Within ωB97M-V//ωB97X-D3(BJ), gaseous RhCp(NCMe) (name: (acetonitrile)(cyclopentadienyl)rhodium) is found to have a ΔE_elec(triplet − singlet) of 0.37 eV.